DFT results

formula; space group; method; remark; magnetic moment [μB/atom]; experimental value
I1 N1 O2; Pmmn; r2SCAN+D4; -; 0.0; -
3R-zirconium(II) chloride; -; r2SCAN+D4; -; 0.0; -
lutetium digermanate; C2/m; PBE; -; 0.0; -
F6 Ni1 Tc1; P4_2nm; r²SCAN; -; 0.1; -
F4 Rb1 Sc1; Cmc2_1; r2SCAN+rVV10; -; 0.0; -
B1 H7 Mg2; C2; HSE06; -; 0.0; -
As1 Au1 Cs2; Cmcm; r2SCAN+rVV10; -; 0.0; -
Ba1 S2 Zn1; I-42d; r²SCAN; -; 0.0; -
La2 Ru1 Sr1; Pnma; r²SCAN; -; 0.0; -
Ca4 Mn3 O12 Sn1; P2_1/m; r2SCAN+U; the magnetic order is undecided; 0.3; -
Sb1 Se1 Sm1; P4/nmm; r2SCAN+rVV10; 4f moments left out; 0.0; -
Bi1 Cs2 In1; R3; r²SCAN; -; 0.0; -
Bi2 Li1 Na5; R3m; r2SCAN+rVV10; -; 0.0; -
Be1 Ge2 N4 Zn1; Amm2; r2SCANh; -; 0.0; -
ZrNb3O6; R-3; PBE; -; 0.0; -
B2 Be1 Ir5 Sc2; P4/mbm; r²SCAN; -; 0.0; -
MnOsO4; P2/c; r2SCAN+U; -; 0.5; -
copper(II) metavanadate; Cmmm; r²SCAN; the magnetic order is undecided; 0.1; -
B1 Ir6 Ti2; Fm-3m; PBE; -; 0.0; -
MnNiIr2; P4/mmm; r²SCAN; -; 0.0; -
Ra2CrWO6; I4/mmm; r2SCAN+U+rVV10; -; 0.0; -
B2 Cr1 F2 O3; C2/m; r2SCAN+rVV10; -; 0.0; -
Br2 N2 Se2 Zr3; P-3m1; r2SCAN+rVV10; -; 0.0; -
zinc tungsten oxide; Fd-3m; HSE06; -; 0.0; -
SbSCl; Pmc21; r2SCAN+D4; -; 0.0; -
Al1 Mn4 Mo2 Zn1; R-3m; PBE; -; 0.4; -
caesium tetrafluoroaluminate; I4_1/a; r2SCAN+rVV10; -; 0.0; -
orthorhombic bismuth chromite; -; r2SCAN+U; -; 0.0; BiCrO3 (C2/c): saturation moment per atom = 0.01 μB (in a saturating field, approximate weak net moment of antiferromagnet, below 120 K)
LiSr4B3N6; Im-3m; r²SCAN; -; 0.0; -
Co1 Li2 Mn1 O4; P1; r2SCAN+U; -; 0.4; -
Ca5Ni2O8; Immm; r²SCAN; -; 0.0; -
F8 Fe3 Li2; P-1; r2SCAN+U; -; 0.3; -